DFT results

OsAl (space group Pm3̄m), vacancy-assisted Mo migration, starting from Mo on Os's site and a vacancy of Os, whose lowest pair has Mo moved to Al's site; r2SCAN meta-GGA (remark: this method missed its lab check; an upper bound); activation energy of diffusion at a fixed vacancy concentration 2.63 eV
PtAl2 (space group Fm-3m), Hf migration by the vacancy mechanism, on Al's site, paired with a vacancy of Al; RPBE on r2SCAN geometries (remark: the same calculation in r2SCAN missed its lab check); activation energy of diffusion at a fixed vacancy concentration 0.78 eV
Mo₂C (space group Pbcn), vacancy-assisted Re migration, on Mo's site, paired with a vacancy of Mo, axes a < c < b; optB86b-vdW on r2SCAN geometries (remark: the same calculation in r2SCAN missed its lab check); activation energy of diffusion at a fixed vacancy concentration 2.55 eV
MoP (space group P6̄m2), vacancy-assisted Mn migration, on P's site, paired with a vacancy of P; RPBE on r2SCAN geometries (remark: the same calculation in r2SCAN missed its lab check; an upper bound); activation energy of diffusion at a fixed vacancy concentration 1.69 eV
TiSi₂ (space group Cmcm), vacancy-assisted Ge migration, on Si's site, paired with a vacancy of Si, axes a < c < b; r2SCAN meta-GGA (remark: this method missed its lab check); activation energy of diffusion at a fixed vacancy concentration 0.86 eV
VN (space group P-6m2), Cr migration by the vacancy mechanism, on V's site, paired with a vacancy of V; r2SCAN meta-GGA (remark: this method missed its lab check); activation energy of diffusion at a fixed vacancy concentration 2.46 eV
TiC (space group Fm3̄m), vacancy-assisted Hf migration, on Ti's site, paired with a vacancy of Ti; optB86b-vdW on r2SCAN geometries (remark: the same calculation in r2SCAN missed its lab check; a lower path may be missing); activation energy of diffusion at a fixed vacancy concentration 5.75 eV
NbAl₃ (space group I4/mmm), vacancy-assisted Pd migration, on Al's site, paired with a vacancy of Al; PBEsol on r2SCAN geometries (remark: the same calculation in r2SCAN missed its lab check); activation energy of diffusion at a fixed vacancy concentration 2.20 eV